At the DFT (PBEsol) level, tetragonal AgInGeO4 [I-4, tetragonal] shows a stiffness matrix element C33 of 55.21 GPa, a stiffness matrix element C44 of 15.65 GPa, an isotropic Poisson ratio (VRH) of 0.407, a longitudinal wave velocity of the polycrystalline aggregate of 3.830 km/s, a S-wave velocity of the polycrystalline material of 1.514 km/s and an elastic Debye temperature θ_D of 201.9 K.